compound & case & functional & remark & molecular adsorption energy (negative if bound) [eV] \\
\hline
amorphous Al2O3 with 7.2 OH per nm² & Mo(CO)6 adsorbed on a full inhibitor layer of butylamine (bound by BuNH2 + OH* → C4H10N* + H2O; 3.6 per nm²), 1.11 nm² cell & r2SCAN+rVV10 & not checked against measurements; one patch of a glass that a learned potential made; the slab has a lower form & -0.55 \\
a-HfO$_{2}$ (6.7 OH/nm²) & 1,3-dimethylimidazol-2-ylidene adsorbed, surface cell area 1.19 nm² & rev-vdW-DF2//r2SCAN+rVV10 & not checked against measurements; one patch of a glass that a learned potential made & -1.50 \\
amorphous Si3N4 with 4.3 NH2 and 4.3 NH per nm² & Mo(CO)6 adsorbed on a full inhibitor layer of butylamine (bound by BuNH2 → C4H11N*; 1.7 per nm²), less one molecule per cell,, 1.16 nm² cell & ωB97M-V//r2SCAN+rVV10 & not checked against measurements; one patch of a glass that a learned potential made; the slab has a lower form & -0.67 \\
bare (0001) face of ruthenium & (cyclopentadienyl)tris(dimethylamido)hafnium adsorbed on a full inhibitor layer of acetic acid (bound by AcOH → C2H3O2* + ½ H2; 7.6 per nm²), less one molecule per cell,, surface cell area 1.57 nm² & r2SCAN+rVV10 & not checked against measurements & -0.66 \\
bare Cu(111) & HfCl4 adsorbed on a full inhibitor layer of hexafluoroacetylacetone (enol) (bound by Hhfac → C5HO2F6* + ½ H2; 2.7 per nm²), 1.48 nm² cell & optB88-vdW//r2SCAN+rVV10 & not checked against measurements & -0.51 \\
amorphous SiO2 with 4.1 OH per nm², carrying the product of O-H* + Mo(PhEt)2 → O-Mo(PhEt)(PhEt·H)* & H2 adsorbed, surface cell area 1.45 nm² & r2SCAN+rVV10 & not checked against measurements; one patch of a glass that a learned potential made; the precursor's own reaction is doubtful; the slab has a lower form & -0.08 \\
bare TiN(100) & bis(ethylcyclopentadienyl)ruthenium adsorbed on a full inhibitor layer of aniline (bound by aniline → C6H6N* + ½ H2; 4.5 per nm²), 1.78 nm² cell & r2SCAN+rVV10 & not checked against measurements & -0.59 \\
bare (110) face of tungsten & MoCl5 adsorbed on a full inhibitor layer of butylamine (bound by BuNH2 → C4H10N* + ½ H2; 6.1 per nm²), less one molecule per cell,, surface cell area 1.48 nm² & optB88-vdW//r2SCAN+rVV10 & not checked against measurements; it binds more strongly between the inhibitors; the adsorbed precursor is ionized, so this holds only at about one per cell & -1.74 \\
bare (110) face of molybdenum & tetrakis(dimethylamido)hafnium adsorbed on a full inhibitor layer of ethanol (bound by EtOH → C2H5O* + ½ H2; 5.9 per nm²), less one molecule per cell,, surface cell area 1.54 nm² & r2SCAN+rVV10 & not checked against measurements; the reference layer relaxed to a lower form & -0.66 \\